DFT results

| crystal | system | functional | remark | log₁₀[P/(mol m⁻¹ s⁻¹ Pa⁻¹)] for the dilute gas at 25 °C, 5-cell median | log₁₀[P/(mol m⁻¹ s⁻¹ Pa⁻¹)] for the dilute gas at 200 °C, 5-cell median | log₁₀[P/(mol m⁻¹ s⁻¹ Pa⁻¹)] for the dilute gas at 400 °C, 5-cell median |
|---|---|---|---|---|---|---|
| GeSe in the amorphous state | one H2 molecule | transition-state theory on r²SCAN on r²SCAN+rVV10 geometries | not checked against measurements; a learned potential made the glass; uncertain by an order of magnitude or more; a real film may be far more permeable; in some cells the top is approximate, as no saddle converged, or a lower path may be missing | -28.1 | -22.5 | -19.5 |